Calculated properties

Q: What does DFT (LDA) give for HfZrS2Se2 (C2)?
A: The ΔHf is -1.19 eV/atom.